Computed values

Q: What does evGW@r2SCAN give for GeSi9 in Imm2, No. 44 (at the lattice parameters of SnSi9)?
A: The computed smallest valence-to-conduction band gap at the same k-point is 1.449 eV.

Task: estimate the DD-RSH-CAM result for orthorhombic SiS2 in Ibam (+3% uniaxial strain along [100], other dimensions held).
Answer: computed smallest valence-to-conduction band gap at the same k-point 5.758 eV

Q: What does HSE06 give for Pb4S2SeTe in P4mm, No. 99 (under uniaxial strain of +4.5% in the [100] direction)?
A: The computed smallest valence-to-conduction band gap at the same k-point is 0.827 eV, the energy relative to the unstrained structure is 10.14 meV per atom and the axial stress under uniaxial loading (tensile positive) is 2.457 GPa.

Task: estimate the HSE06 result for YCuSnS3 in P2_1/m, No. 11.
Answer: computed smallest valence-to-conduction band gap at the same k-point 2.325 eV and harmonic mean of the directional hole effective masses 0.640 mₑ

Q: What does HSE06 give for CsInS2 in C2/c, No. 15 (at the lattice parameters of CsGaS2)?
A: The computed smallest valence-to-conduction band gap at the same k-point is 3.688 eV.

Q: What does PBEsol give for AlB2N3 in Imm2 (+2% biaxial strain in the (010) plane)?
A: The computed smallest valence-to-conduction band gap at the same k-point is 3.306 eV.

Q: What does QSGW give for B1 magnesia (+1.6% uniaxial deformation along [110], cell otherwise fixed)?
A: The computed smallest valence-to-conduction band gap at the same k-point is 8.738 eV.
Experiment gives unstrained MgO (magnesia, Fm-3m) a band gap of 7.8 eV.

Task: estimate the HSE06 result for Mg2Zn3Te5 in I-4m2, No. 119 (under uniaxial strain of +1.5% in the [110] direction).
Answer: computed smallest valence-to-conduction band gap at the same k-point 2.424 eV

Task: estimate the mBJ result for BaAg2O2 in I41/amd.
Answer: computed smallest valence-to-conduction band gap at the same k-point 2.386 eV

Task: estimate the HSE06 result for K3ScCl6 in R-3 (+2.4% uniaxial strain along [0001]).
Answer: computed smallest valence-to-conduction band gap at the same k-point 5.869 eV, energy relative to the unstrained structure 1.011 meV per atom and axial stress under uniaxial loading (tensile positive) 0.433 GPa

Task: estimate the HISS+SOC result for barium nickelate in P6_3mc, No. 186 (under uniaxial strain of +0.8% in the [1-100] direction).
Answer: computed smallest valence-to-conduction band gap at the same k-point 3.701 eV

Task: estimate the PBEsol0 result for tin(IV) chloride in I-42m, No. 121.
Answer: computed smallest valence-to-conduction band gap at the same k-point 5.723 eV